DFT results

| formula | case | theory | remark | result |
|---|---|---|---|---|
| amorphous InGaZnO4 of low density (5.24 g/cm³) | Zn atom (neighbours O at 1.98, 1.98, 2.01 and 2.09 Å; nearest metal Zn at 2.80 Å; 4.44 Å from the defect) at interstitial H (charge 0; as H on metal; nearest metals Zn at 1.7 Å, In at 2.2 Å, Zn at 2.5 Å, Ga at 2.8 Å and In at 3.1 Å) | r2SCAN | a learned potential made the glass; the structure isn't a minimum in HSE06; this form is never the stable one in HSE06 | net s spin on the atom (in its PAW sphere) -0.001 electrons; net p spin on the atom (in its PAW sphere) 0.003 electrons; net d spin on the atom (in its PAW sphere) 0.008 electrons |
| amorphous Ga-Zn-O with Ga:Zn = 1:1 | Ga atom (neighbours O at 1.87, 1.91, 1.93, 2.06 and 2.11 Å; nearest metal Zn at 2.91 Å; 2.4 Å from the defect) at an O vacancy holding one H (charge 0; as H on metal; the missing O was bonded to 2 Ga and 2 Zn; nearest metals Zn at 1.9 Å, Zn at 2.0 Å, Ga at 2.4 Å, Ga at 2.4 Å and Zn at 3.1 Å) | LAK on r2SCAN geometries | a learned potential made the glass; this form is never the stable one in HSE06 | net s spin on the atom (in its PAW sphere) 0.003 electrons; net p spin on the atom (in its PAW sphere) 0.005 electrons; net d spin on the atom (in its PAW sphere) 0.003 electrons |
| In-Ga-Zn oxide (amorphous, 1:3:6 metal atomic ratio) | Ga atom (neighbours O at 1.83, 1.83, 1.86 and 1.89 Å; nearest metal Zn at 2.74 Å; 4.77 Å from the defect) at an O vacancy (charge +1; the missing O was bonded to 2 Ga and 1 Zn; nearest metals Ga at 1.7 Å, Zn at 2.6 Å, Zn at 3.1 Å, Ga at 3.2 Å and Zn at 3.5 Å) | HSE06 on r2SCAN geometries | a learned potential made the glass; this form is never the stable one in HSE06 | net s spin on the atom (in its PAW sphere) 0.004 electrons; net p spin on the atom (in its PAW sphere) 0.003 electrons; net d spin on the atom (in its PAW sphere) 0.001 electrons |
| amorphous In-Zn-O with In:Zn = 1:5 | In atom (neighbours O at 2.07, 2.08, 2.10 and 2.26 Å; nearest metal Zn at 2.98 Å; 2.16 Å from the defect) at an O vacancy (charge +1; the missing O was bonded to 3 In; nearest metals In at 1.9 Å, In at 2.2 Å, In at 2.9 Å, Zn at 3.1 Å and Zn at 3.2 Å) | r2SCAN | a learned potential made the glass; it may ionize in a larger cell; this form is never the stable one in HSE06 | net s spin on the atom (in its PAW sphere) 0.033 electrons; net p spin on the atom (in its PAW sphere) 0.037 electrons; net d spin on the atom (in its PAW sphere) 0.012 electrons |
| In-Ga-Zn oxide (amorphous, 1:1:2 metal atomic ratio) | O atom (neighbours Ga at 1.81 Å (which has 4 O), Ga at 1.86 Å (3 O), In at 2.25 Å (6 O); 2.69 Å from the defect) at an O vacancy (charge +1; the missing O was bonded to 1 In, 1 Ga and 2 Zn; nearest metals Ga at 1.7 Å, Zn at 2.2 Å, In at 2.4 Å, Zn at 2.9 Å and Ga at 3.2 Å) | LAK on r2SCAN geometries | a learned potential made the glass; this form is never the stable one in HSE06 | net s spin on the atom (in its PAW sphere) 0.005 electrons; net p spin on the atom (in its PAW sphere) 0.065 electrons |
| In-Ga-Zn oxide (amorphous, 1:2:1 metal atomic ratio) | In atom (neighbours O at 2.07, 2.10, 2.19, 2.20 and 2.28 Å; nearest metal Ga at 2.96 Å; 4.21 Å from the defect) at an O vacancy (charge +1; the missing O was bonded to 2 Ga and 1 Zn; nearest metals Ga at 1.9 Å, Zn at 1.9 Å, Ga at 1.9 Å, Ga at 3.1 Å and Ga at 3.3 Å) | HSE06 on r2SCAN geometries | a learned potential made the glass; the structure isn't a minimum in HSE06; this form is never the stable one in HSE06 | net s spin on the atom (in its PAW sphere) 0.001 electrons; net p spin on the atom (in its PAW sphere) 0.000 electrons; net d spin on the atom (in its PAW sphere) 0.000 electrons |
| amorphous Ga-Zn-O with Ga:Zn = 2:1 | Zn atom (neighbours O at 1.90, 1.95 and 2.04 Å; H at 1.79 Å; nearest metal Zn at 2.80 Å; 1.79 Å from the defect) at interstitial H (charge 0; as H on metal; nearest metals Zn at 1.7 Å, Zn at 1.8 Å, Zn at 2.1 Å, Ga at 3.3 Å and Ga at 3.5 Å) | HSE06 on r2SCAN geometries | a learned potential made the glass; this form is never the stable one in HSE06 | net s spin on the atom (in its PAW sphere) -0.006 electrons; net p spin on the atom (in its PAW sphere) 0.006 electrons; net d spin on the atom (in its PAW sphere) 0.027 electrons |
| In-Ga-Zn oxide (amorphous, 2:1:1 metal atomic ratio) | Zn atom (neighbours O at 1.92, 1.95, 2.06 and 2.07 Å; H at 1.90 Å; nearest metal Zn at 3.04 Å; 1.9 Å from the defect) at interstitial H (charge 0; as H on metal; nearest metals Zn at 1.8 Å, Zn at 1.9 Å, In at 2.0 Å, Zn at 2.4 Å and Ga at 3.2 Å) | HSE06 on r2SCAN geometries | a learned potential made the glass; this form is never the stable one in HSE06 | net s spin on the atom (in its PAW sphere) -0.005 electrons; net p spin on the atom (in its PAW sphere) -0.003 electrons; net d spin on the atom (in its PAW sphere) 0.030 electrons |